Simulation summary

Calculations on the reaction AlMe3 → AlMe2* + Me* (dissociative adsorption) on bare Cu2O(111) (1.24 nm² cell) with r2SCAN+rVV10 (remark: the reference surface relaxed to a lower form; the saddle covers only part of the step; charges from the smooth valence density) yield a Bader charge on the reacting O atom in the transition state of -1.10 e, a Bader charge on the reacting Cu atom in the transition state of 0.42 e, a Bader charge on the reacting Al atom in the transition state of 2.34 e and a Bader charge on the reacting C atom in the transition state of -0.38 e.
With r2SCAN+rVV10, we obtain for the reaction O-H* + SiH3(NiPr2) → O-SiH3* + HNiPr2 (first ligand exchange) on hydroxylated α-Al2O3(0001), with 5.1 terminal OH and 5.1 bridging OH per nm² (1.37 nm² cell) a Bader charge of the reacting O atom at the transition state of -1.57 e, a Bader charge of the reacting H atom at the transition state of 0.58 e, a Bader charge of the reacting Si atom at the transition state of 2.93 e and a Bader charge of the reacting N atom at the transition state of -1.43 e.